First-principles data

r2SCAN meta-GGA run on Au₁₂Cu₃Zn (P4/mmm), In substitutional on Au (site 3 of 5), x_In = 8.33% finished: mean density of states in a window of roughly ±0.4 eV centred on EF = 0.289 states/eV per atom
r²SCAN+SOC run on GeSiC (I4̄m2), P substitutional on Si, 1 of 10 replaced finished: mean density of states in a window of roughly ±0.4 eV centred on EF = 0.113 states/eV per atom
AM05 run on Pd₃Ni₇ (P6̄m2) finished: mean density of states in a window of roughly ±0.4 eV centred on EF = 1.636 states/eV per atom, electron spin polarization in an energy window around EF = -58.64 %, highest spin magnetic moment among all atomic sites = 0.737 Bohr magnetons
HSE06 hybrid DFT run on ordered In₀.₂Ga₀.₈P₀.₄Sb₀.₆ (R3m), neutral Ga vacancy (site 1 of 4), 30 atoms per supercell finished: mean density of states in a window of roughly ±0.4 eV centred on EF = 0.217 states/eV per atom
HSE06 hybrid DFT run on ordered Ge₀.₁₂₅Si₀.₈₇₅ (R3̄m), biaxially strained by +0.8% in the (0001) plane ({111} in cubic notation) finished: mean density of states in a window of roughly ±0.4 eV centred on EF = 0.391 states/eV per atom
DFT-LDA run on Mo₃NiB₃ (Cmcm), Cl substitutional on B (next to 2 B), 1 of 18 replaced finished: mean density of states in a window of roughly ±0.4 eV centred on EF = 0.459 states/eV per atom
HSE06 hybrid DFT run on Sr₅Ge₃ (I4/mcm), Sb substitutional on Ge (9-fold site), 1 of 12 replaced finished: mean density of states in a window of roughly ±0.4 eV centred on EF = 0.212 states/eV per atom
r2SCAN meta-GGA run on La4GaSn3 (Pmm2), Pb substituting for Ga, 1 in 4 finished: mean density of states in a window of roughly ±0.4 eV centred on EF = 0.756 states/eV per atom
r2SCAN meta-GGA run on V₇PbAl₄C₄ (Cm), closely spaced impurity pair finished: mean density of states in a window of roughly ±0.4 eV centred on EF = 0.489 states/eV per atom
HISS run on LaAl (Cmcm) finished: mean density of states in a window of roughly ±0.4 eV centred on EF = 0.447 states/eV per atom
BEEF-vdW run on TaMo₃ (P4/mmm), neutral Ta-on-Mo antisite defect (site 2 of 4), 32 atoms per supercell finished: mean density of states in a window of roughly ±0.4 eV centred on EF = 0.526 states/eV per atom
r2SCAN meta-GGA run on Bi₂CuO₄ (I4/mmm), In substitutional on Cu, 1 of 5 replaced finished: mean density of states in a window of roughly ±0.4 eV centred on EF = 0.076 states/eV per atom